According to revTPSS, Pb2SSe [P4/mmm] (remark: doubtful: it includes the strain energy of another functional's geometry) has a total energy with respect to the Pmn21 structure of 0.800 meV atom⁻¹.